First-principles data

Task: estimate the r²SCAN+rVV10 result for a shorted Ir(110)/t-HfO₂(100) (P42/nmc)/Ir(110) capacitor (d = 8 cation planes, strain-clamped to the polar phase, pseudocubic (pc) setting, in-plane 4-fold axis along the polar phase's long axis, fcc Ir coherently strained to it, sharp single-domain model) (remark: not checked against measurements).
Answer: polarization along the film normal for the mid-film structure at zero electric field, with respect to cubic fluorite 0.7 μC/cm2, D-field in the middle of the film 0.6 μC/cm2 and through-thickness strain in the middle of the film relative to bulk strained to the same in-plane lattice 0.3 %